We ran LDA on PtAgCu2 (space group No. 139) and found that its D(E) averaged from about 0.2 eV below to about 0.2 eV above E_F is 0.276 states/eV per atom and its mean Fermi velocity ⟨v_F⟩ is 8.716 10⁵ m/s.

When In4P3As (space group R-3m) is calculated with optB88-vdW, the D(E) averaged from about 0.2 eV below to about 0.2 eV above E_F is 0.507 states/eV per atom.

We ran LDA on FeAsSiO (space group P4mm) (remark: not the ground state) and found that its D(E) averaged from about 0.2 eV below to about 0.2 eV above E_F is 1.001 states/eV per atom and its maximum atom-resolved spin moment is 3.243 Bohr magnetons.

We ran r²SCAN on TaWMoAs3 (space group No. 146) and found that its D(E) averaged from about 0.2 eV below to about 0.2 eV above E_F is 0.570 states/eV per atom.